- AgAuCu2Al8 (C222): PBEsol (remark: doubtful: the cell and its end members may not have kept one structure) mixing energy relative to AuCuAl4 and AgCuAl4 in the Cmme structure -4.915 meV per atom